Simulation summary

| formula | symmetry | theory | splitting between the top valence band and the next same-spin band [eV] |
|---|---|---|---|
| Fe2HgCl8 | C2/m, #12 | r2SCAN+U+rVV10 | 0.02 |
| Rb3Hg2MnCl9 | P-3m1 | r2SCAN+U+rVV10 | 0.28 |
| IrMnSrO6 | P312, #149 | r2SCAN+U | 0.30 |
| W2Cs3Cl9 | P63/mmc, #194 | r2SCAN+U+rVV10 | 0.00 |
| TiCoPr2O6 | P21/c, #14 | r2SCAN+U | 0.00 |
| URb2S2Br2 | I4/mmm, #139 | r2SCAN+rVV10 | 0.12 |
| CoYCsS3 | Cmcm, #63 | r2SCAN+rVV10 | 0.10 |
| NiGaB2O6 | P-1, #2 | r2SCAN+U | 0.14 |